| Compound | System | Functional | Remark | Average bond length at the Ti sites [Å] | Minimum bond length around Ti [Å] | Effective co-ordination number of titanium | max. Ti displacement from ideal site [Å] | Average bond length at the Ba sites [Å] | Minimum bond length around Ba [Å] |
|---|---|---|---|---|---|---|---|---|---|
| anatase TiO2 with 2 Ba for Ti and 2 O vacancies in 8 formula units | lowest arrangement found, stress-free, space group P-1 | PBEsol | not checked against measurements; the anatase cell is probably only metastable | 1.874 | 1.722 | 4.5 | 0.47 | 2.676 | 2.534 |